Simulation summary

ωB97M-V//ωB97X-D3(BJ) predicts that the dissociation of gas-phase CClI₂⁺ into CI₂⁺ and Cl (remark: not checked against measurements) has a dissociation energy at 0 K of 3.72 eV.
ωB97M(2)//PBE0-D3(BJ) gives the gas-phase reaction Mg(NEtMe)2 + H2O → Mg(NEtMe)(OH) + HNEtMe (remark: not checked against measurements) a reaction enthalpy at 298 K of -61.0 kJ/mol.
vdW-DF2 predicts that CoCp2 adsorbed on bare Ti(0001) (adsorbed as the whole molecule, 0.84 per square nanometre) (remark: the same calculation in r2SCAN+rVV10 missed its lab check; partly dissociated, with a bond stretched by over 18%) has an adsorption energy (negative if bound) of -3.72 eV.
DFT (r2SCAN) gives brittle cleavage on a (110) plane containing an interstitial hydrogen layer in cubic Mo in Im3̄m (3.56 H atoms/nm² (1 per 4 primitive surface cells), charge-neutral supercell, cleaved between atomic layers 2.23 Å apart) a traction (at a rigid opening of 2.2 Å) of 7.99 GPa.
transition-state theory on r2SCAN+rVV10 predicts that the reaction O-H* + Hf(NMe2)4 → O-Hf(NMe2)3* + HNMe2 (Hf(NMe2)4 = tetrakis(dimethylamido)hafnium) at a full inhibitor layer of CF3COOH (bound by CF3COOH + OH* → C2O2F3* + H2O; 4.2 per nm²), less one molecule per cell, on amorphous HfO₂ with 6.7 OH/nm² (1.19 nm² periodic slab, gas held at 10 Pa) (remark: not checked against measurements; from a constrained structure, not a true saddle; one patch of a glass that a learned potential made; with estimated vibrations) has a log10 of the net rate per site in s⁻¹, ignoring competing reactions (150 °C) of -0.1, a log10 of the net rate per site in s⁻¹, ignoring competing reactions (250 °C) of -1.1 and a log10 of the net rate per site in s⁻¹, ignoring competing reactions (350 °C) of -1.8.
harmonic transition-state theory on RPBE//rev-vdW-DF2 gives the elementary step CCHCHC* → CHCHC* + C* on the Si termination of C49-TiSi₂(021) in the a < c < b cell setting a log10 of the forward rate constant in s⁻¹ (200 °C) of -1.3, a log10 of the forward rate constant in s⁻¹ (300 °C) of 1.2, a log10 of the forward rate constant in s⁻¹ (400 °C) of 3.0 and a log10 of the backward rate constant in s⁻¹ (300 °C, per site at unit coverages) of -1.5.
PBEsol (partly with r2SCAN force constants) + T-matrix and Boltzmann transport predicts that substitutional P on the As site in zinc-blende AlAs (charge q = 0, n_def = 1×10²⁰ cm⁻³) (remark: the same calculation in r2SCAN missed its lab check) has a lattice thermal conductivity at 300 K (free paths limited by boundaries to 20 nm) of 7.10 W/(m K), a lattice thermal conductivity at 300 K (free paths limited by boundaries to 100 nm) of 16.2 W/(m K) and a lattice thermal conductivity at 300 K (free paths limited by boundaries to 1000 nm) of 33.4 W/(m K).
DFT-PBEsol gives substitutional Mg on the Be site in alpha-BeO (uncharged) a distance from Mg to O (the 3 nearest O) of 1.85 Å, a stretching force constant between Mg and O (the 3 nearest O) of 13.3 eV/Å², a distance from Mg to O (the 4th nearest O) of 1.88 Å and a stretching force constant between Mg and O (the 4th nearest O) of 11.2 eV/Å².